{"compound": "surface reaction SiFI₃* → SiI₃* + F* on the Ni-terminated δ-Ni₂Si(100) surface (axes b < a < c)", "method": "harmonic transition-state theory on RPBE//rev-vdW-DF2", "remark": "only an estimate, as no saddle converged; further bonds break past the saddle", "log₁₀ of the forward rate constant k_f (s⁻¹) at 200 °C": 6.3, "log₁₀ of the forward rate constant k_f (s⁻¹) at 300 °C": 7.5, "log₁₀ of the forward rate constant k_f (s⁻¹) at 400 °C": 8.3, "log10 of the reverse rate coefficient in s⁻¹ per surface site at 300 °C, for unit coverages of the reacting species": 1.4, "log₁₀ of the surface reaction probability per collision from the gas phase at 300 °C": -6.4}
{"compound": "reaction Rh(EtCp)* → Rh(cyclo[C(CHCH3)CHCHCHCH])* + H* on Rh(111)", "method": "harmonic transition-state theory on RPBE//rev-vdW-DF2", "log₁₀ of the forward rate constant k_f (s⁻¹) at 200 °C": 1.5, "log₁₀ of the forward rate constant k_f (s⁻¹) at 300 °C": 3.4, "log₁₀ of the forward rate constant k_f (s⁻¹) at 400 °C": 4.8, "log10 of the reverse rate coefficient in s⁻¹ per surface site at 300 °C, for unit coverages of the reacting species": 8.3}